First-principles data

With r2SCAN meta-GGA, we obtain for ordered Zr₀.₇₅Hf₀.₂₅O₂ [#25] (+2% uniaxial strain parallel to [001]) an orientationally averaged effective hole mass (harmonic average) of 1.303 mₑ, an E_strained − E_unstrained of 3.532 meV atom⁻¹ and a uniaxial stress σ (positive in tension) of 5.287 GPa.
With HSE06@PBE, we obtain for CdGa₂S₄ [#227] (-1.2% uniaxial strain parallel to [001]) a computed minimum direct band gap of 2.569 eV. Measurements on unstrained CdGa2S4 (thiogallate, I-4) find a smallest direct gap of 3.25 eV (300 K, forbidden transition, optical).
With DFT (PBE), we obtain for W₂SeO₉ [#123] a calculated density of 5.963 g/cm3, a ⟨dNN⟩ of 1.891 Å, an a of 3.810 Å, a unit cell dimension c of 11.33 Å and a Se-site bond length averaged over the 6 nearest neighbours of 1.887 Å.
Calculations on VF₂ [#136] ((001) in-plane biaxial strain of +1%) with PW91 yield a total magnetic moment per atom of 1.00 μB per atom.
With rev-vdW-DF2, we obtain for AlTiGeN [#187] ((0001) in-plane biaxial strain of -1%) an average volume per atom of 16.2 Å³ per atom.
Calculations on CdCo2O3 [C2/m] with DFT (PBE) yield an a of 5.547 Å, a cell parameter along the b axis of 3.135 Å, a unit cell dimension c of 7.395 Å, a calculated density of 7.189 g/cm3, a ⟨dNN⟩ of 2.121 Å and a lattice angle β of the conventional cell of 91.69 degrees.
With DFT (PBEsol), we obtain for ordered Sc₀.₅Al₀.₅N [#166] (remark: without LO-TO splitting) a highest optical phonon frequency at Γ of 680 cm^-1.
With HSEsol, we obtain for ordered NaBr₀.₇₅Cl₀.₂₅ [#221] a computed minimum direct band gap of 5.359 eV.
Calculations on KBBF (KBe₂BO₃F₂) with r2SCAN meta-GGA yield a formation energy of -3.07 eV/atom.
Calculations on Pb4SnSe5 [I4/mmm] (-1.6% uniaxial strain along [001]) with DFT (PBE) (remark: doubtful: the gap is so narrow that the bands may be crossed or inverted) yield a computed minimum direct band gap of 0.102 eV.
With PET-OMat-S (machine-learned potential), we obtain for RuNiAl2 [P4/mmm] (-2% biaxial strain in the (001) plane) an average volume per atom of 12.6 Å³ per atom.
With DFT-LDA, we obtain for Al3In [Pm-3m] (+1.5% biaxial strain in the (111) plane, other dimensions held) a wavenumber of the lowest-lying optical phonon at the Brillouin zone centre (negative if imaginary) of 68.76 cm^-1.
With DFT (PBEsol), we obtain for a sheet of As2S3 (+1% uniaxial strain in its plane, at right angles to a shortest lattice vector) an in-plane transverse strain of -0.926 %.
With DFT (PBEsol), we obtain for SnCoPF [#123] (remark: without LO-TO splitting) a highest optical phonon frequency at Γ of 364 cm^-1.
With DFT (PBEsol), we obtain for Ti₄CdAlC₂ [#187] ((10-10) in-plane biaxial strain of +0.8%) a unit cell dimension c of 14.11 Å, a calculated density of 5.162 g/cm3, a ⟨dNN⟩ of 2.308 Å, a minimum first-shell distance around Cd of 3.048 Å, a maximum distance from Cd to its first-shell neighbors of 3.074 Å and a lattice strain perpendicular to the (10-10) planes of -0.378 %.
With MACE-MPA-0 (machine-learned potential), we obtain for Heusler Ni₂MgIn a compression modulus of 106 GPa.
With r2SCAN meta-GGA, we obtain for SrGaSO₂ [#123] (remark: doubtful: it includes the strain energy of another functional's geometry) a formation energy of -1.58 eV/atom.
With DFT-LDA, we obtain for β-CoAl an average DOS within approximately ±0.2 eV of the Fermi level of 0.516 states/eV per atom and an average Fermi velocity of 3.110 10⁵ m/s.
Calculations on AuCuSn₂ [#164] ((0001) in-plane biaxial strain of -1.6%) with DFT (PBE) yield an average DOS within approximately ±0.2 eV of the Fermi level of 0.338 states/eV per atom, an average Fermi velocity of 11.04 10⁵ m/s, an E_strained − E_unstrained of 5.171 meV atom⁻¹ and an average in-plane stress (tensile positive) of -2.344 GPa.
Calculations on YSc2InN4 [I-4m2] with DFT (PBE) yield a conduction-band effective mass of 0.29 mₑ.
Calculations on Sr₄Ir₃CrO₁₂ [#2] with r2SCAN meta-GGA yield a largest atomic spin magnetic moment of 2.720 μ_B.
With r2SCAN meta-GGA, we obtain for CsRbPtCl3Br3 [R3m] a compression modulus of 13 GPa.
With DFT (PBEsol), we obtain for an atomically thin sheet of NbW₂S₆ (in-plane εxx = εyy = +1%) a ⟨dNN⟩ of 2.409 Å, a vertical distance between the top and bottom atoms of 3.106 Å, a minimum first-shell distance around W of 2.401 Å and a maximum distance from W to its first-shell neighbors of 2.412 Å.
With MACE-MPA-0 (machine-learned potential), we obtain for Pd₂Pt₃ [#166] a compression modulus of 213 GPa.
Calculations on Ta₃VO₁₀ [#6] ((001) in-plane biaxial strain of -3%) with r2SCAN meta-GGA yield an a of 3.776 Å, a cell parameter along the b axis of 3.676 Å, a unit cell dimension c of 13.05 Å, a calculated density of 6.911 g/cm3, a ⟨dNN⟩ of 1.846 Å and a minimum first-shell distance around O of 1.615 Å.
With PBE+D3(BJ), we obtain for W₂TiReS₈ [#156] a largest atomic spin magnetic moment of 0.293 μ_B.
Calculations on TiPtSi₂ [#47] with AM05 yield an average volume per atom of 13.8 Å³ per atom.
Calculations on Sr₂TiSnO₆ [#87] (+0.8% uniaxial strain parallel to [100]) with rigid-ion Morse (force field) (remark: doubtful: this method may have relaxed the cell to another structure than the given one) yield an E_strained − E_unstrained of 0.615 meV atom⁻¹ and a uniaxial stress σ (positive in tension) of 1.907 GPa.
Calculations on HfTa₃C₄ [#221] with DFT (PBE) yield a Voigt–Reuss–Hill shear modulus of 224.0 GPa, a VRH Young's modulus of 540.3 GPa, a C11 of 699.0 GPa, a C12 of 109.7 GPa, a C44 of 186.3 GPa and a Voigt-Reuss-Hill Poisson ratio ν_VRH of 0.206.
With DFT (PBE), we obtain for As₂GaAlN₄ [#156] (keeping the In₂GaAlN₄ lattice) an average DOS within approximately ±0.2 eV of the Fermi level of 0.257 states/eV per atom, a C11 of 175.5 GPa, a C12 of 107.8 GPa, a C13 of 45.31 GPa, a C33 of 100.5 GPa and a C44 of -45.40 GPa.
With PET-MAD-S 1.6 (machine-learned potential), we obtain for Cd2SSe [P-4m2] an average volume per atom of 27.0 Å³ per atom.
With DFT (PBE), we obtain for WMo₂ [#139] an a of 3.169 Å, a unit cell dimension c of 9.517 Å, a calculated density of 13.06 g/cm3 and a ⟨dNN⟩ of 2.745 Å.